Simulation summary

- fluorinated monoclinic HfO2(001), with 7.6 bridging F per nm², F atom (bonded to Si; one of 2 alike) of intact adsorbed SiF4, coverage 0.95 per nm²: HSE06 ΔSCF on r²SCAN+rVV10 geometries (remark: not checked against measurements; one of several forms of this termination; the surface is metastable, as it has a lower form; at best metastable, as a reacted form is lower) F 1s binding energy shift relative to F bonded to Si in gas-phase SiF4 -2.40 eV
- clean β-Ga2O3(010) surface, F atom (in F4Mo; bonded to Mo, and to Ga of the surface; F-Mo 2.15 Å, F-surface Ga 1.87 Å) of reacted MoF6 (split into F4Mo (on Ga and O) and 2 × F (on Ga)), areal coverage of 0.73 per square nanometer: PBEsol ΔSCF on r²SCAN+rVV10 geometries (remark: not checked against measurements; the surface is metastable, as it has a lower form; other products may be lower) F 1s binding energy shift relative to F bonded to Mo in gas-phase MoF6 -1.82 eV
- clean anatase-TiO2(101) slab, F atom (in ClF2; bonded to Cl; F-Cl 1.64 Å) of reacted ClF3 (split into ClF2 (on O) and F (on Ti)), areal coverage of 0.86 per square nanometer: HSE06 ΔSCF on r²SCAN+rVV10 geometries (remark: not checked against measurements; other products may be lower; less sure, as electrons probably drifted into a level that the hole pulls down) E_B(F 1s) minus mean E_B of the 3 F bonded to Cl in gaseous ClF3 -0.77 eV
- clean (111) surface of copper, F atom (bonded to Ta; F-Ta 1.84 Å) of intact adsorbed TaF5, areal coverage of 1.14 per square nanometer: r²SCAN ΔSCF on r²SCAN+rVV10 geometries (remark: not checked against measurements; a charge-transfer final state, so the main line may lie higher) ΔE_B(F 1s) + Φ(adsorbate-free surface), relative to the average over 5 F bonded to Ta in gaseous TaF5 -2.58 eV, final-state (screening) part of the F 1s shift (relative to F bonded to Ta in gaseous TaF5, a mean over 5 such atoms, after adding the adsorbate-free surface's work function) -2.43 eV
- pristine (0001) facet of hexagonal-phase La2O3, F atom (bonded to 3 La of the surface) of reacted ClF3 (split into ClF (on La) and 2 × F (on La)), areal coverage of 0.83 per square nanometer: r²SCAN ΔSCF on r²SCAN+rVV10 geometries (remark: not checked against measurements; other products may be lower; a little less sure, as it converged slowly) E_B(F 1s) minus mean E_B of the 3 F bonded to Cl in gaseous ClF3 -5.05 eV, screening-induced part of the F 1s core-level shift relative to the average of 3 F atoms bonded to Cl in free ClF3 molecules -1.32 eV
- hydroxylated α-Al2O3(0001) surface with 15.3 bridging OH groups per nm², F atom (in a molecule with no bond to the surface; bonded to C; one of 6 alike) of intact adsorbed hexafluoroacetylacetone (enol), areal coverage of 0.73 per square nanometer: HSE06 ΔSCF on r²SCAN+rVV10 geometries (remark: not checked against measurements; at best metastable, as a reacted form is lower; less sure, as electrons probably drifted into a level that the hole pulls down) core-level F 1s binding-energy shift relative to F bonded to C in gaseous Hhfac, a mean over 6 such atoms -0.97 eV
- molybdenite (molybdenum disulphide) in No. 194, complex of fluorine on the sulfur site and selenium on the sulfur site, 2H polytype, at the measured lattice, charge +1, atom: F with 3 Mo at 2.21 Å and 1 S at 2.80 Å, part of the defect: PBEsol ΔSCF on r²SCAN geometries (remark: such values missed their lab check, which had only other elements; less sure, as charge may have moved towards the hole) F 1s core-level shift with respect to F_S in the -1 charge state 2.48 eV
- 4H-silicon carbide, complex of fluorine on the carbon site and gallium on the silicon site, 4H polytype, charge 0, on the Si site with 4 C at 1.89 to 1.90 Å and the C site with 4 Si at 1.89 Å, atom: F with 1 Si at 1.66 Å and 1 Ga at 2.07 Å, part of the defect: r²SCAN ΔSCF (remark: such values missed their lab check, which had only other elements) F 1s core-level shift with respect to F_C in the +1 charge state -1.12 eV, initial-state F 1s binding-energy shift with respect to the F_C defect with charge +1 -1.20 eV, core-hole screening contribution to the F 1s binding-energy shift with respect to substitutional F_C with charge +1 0.08 eV